Simulation summary

DFT-r2SCAN gives HgMg₄S₅ in R3m, rhombohedral a frequency of the most intense IR-active phonon of 328 cm⁻¹, an intensity of the strongest IR band of 1121 km/mol, an infrared intensity sum of 3800 km/mol and a wavenumber of the highest-lying longitudinal polar phonon of 422 cm⁻¹. r2SCAN+rVV10 gives USr₂Cs₃Se₆ in C2/m, monoclinic (T = 300 K) a lattice thermal conductivity along the a axis within a single 100 nm grain of 1.1 W/m-K, a lattice contribution to the thermal conductivity along b within one grain of size 100 nm of 1.0 W/m-K and a phonon thermal conductivity in the c direction inside one 100 nm grain of 0.91 W/m-K. r2SCAN+rVV10 predicts that Cu2MoSe4 in P-42m (remark: without LO-TO splitting) has a top zone-centre optical mode of 340 cm⁻¹. DFT-r2SCAN predicts that Ba4As2S in I-42d (remark: signs depend on the cell's orientation) has a second harmonic generation (SHG) coefficient d14 of 11.8 pm/V. r2SCAN+U gives Ni₂MgO₃ in P3̄m1, trigonal (T = 300 K) an upper cut-off frequency enclosing 50% of the integrated spectral thermal conductivity κ(ω) for 100 nm grains of 162 cm⁻¹ and an upper cut-off frequency enclosing 90% of the integrated spectral thermal conductivity κ(ω) for 100 nm grains of 365 cm⁻¹. DFT-r2SCAN predicts that Y3GaO6 in Cmc21 (at 600 K) has a 3rd-order/2nd-order force ratio in percent for thermal displacements with classical statistics of 22, a percent of heat-carrying phonon scattering due to four-phonon processes of 10 and a percentage of lattice thermal conductivity from wave-like tunnelling of 22. DFT-r2SCAN predicts that ZnV2Te2O10 in P-1 (at 600 K) has a 3rd-order/2nd-order force ratio in percent for thermal displacements with classical statistics of 20, a percent of heat-carrying phonon scattering due to four-phonon processes of 16 and a percentage of lattice thermal conductivity from wave-like tunnelling of 36. r2SCAN with spin–orbit coupling gives free carriers (electrons) in C₂H₄AgN₅O₅ in Cc, monoclinic (remark: The electrons are so heavy that they may hop rather than move in bands, which the calculation assumes) a Seebeck coefficient α for a doping density of 1e+18/cm³ at 900 K of -834 uV/K, a Seebeck coefficient α for a doping density of 1e+19/cm³ at 900 K of -636 uV/K, a Seebeck coefficient α for a doping density of 1e+20/cm³ at 900 K of -437 uV/K and a Seebeck coefficient α for a doping density of 1e+21/cm³ at 900 K of -236 uV/K. r2SCAN and r2SCAN+rVV10 gives Sr₂BaTe₃ in P3̄m1, trigonal a wavenumber of the highest-lying longitudinal polar phonon of 160 cm⁻¹. r2SCAN with spin–orbit coupling predicts that Ga₄CdSb₄S in R3m, rhombohedral (remark: The undoped crystal's own electrons and holes change the coefficient by 10 μV/K or more up to 10¹⁸ per cm³ at 600 K and up to 10¹⁹ at 900 K, and the second set's often at heavier doping and lower temperature too. Those values, of which some even have their sign reversed, hang on the gap, and on giving electrons and holes the same relaxation time. r2SCAN usually makes a gap too narrow. HSE06 gives these bands a gap of 0.55 eV) has a Seebeck coefficient at zero doping and 300 K with 1/τ(E) ∝ DOS(E) of -369 uV/K, a Seebeck coefficient at zero doping and 600 K with 1/τ(E) ∝ DOS(E) of -191 uV/K and a Seebeck coefficient at zero doping and 900 K with 1/τ(E) ∝ DOS(E) of -134 uV/K. r2SCAN with spin–orbit coupling predicts that p-type carriers in PtGeSe₃ in C2/m, monoclinic (remark: The undoped crystal's own electrons and holes change the coefficient by 10 μV/K or more up to 10¹⁸ per cm³ at 900 K, and the second set's often at heavier doping and lower temperature too. Those values hang on the gap, and on giving electrons and holes the same relaxation time. r2SCAN usually makes a gap too narrow. HSE06 gives these bands a gap of 1.34 eV) has a peak τ-scaled power factor σS²/τ at 300 K of 4.2 ×10¹⁰ W/(m K² s), a peak τ-scaled power factor σS²/τ at 600 K of 9.5 ×10¹⁰ W/(m K² s) and a peak τ-scaled power factor σS²/τ at 900 K of 14 ×10¹⁰ W/(m K² s). DFT-r2SCAN gives In₅RhDy in P4/mmm, tetragonal a bulk resistivity at room temperature of 14.0 uOhm cm.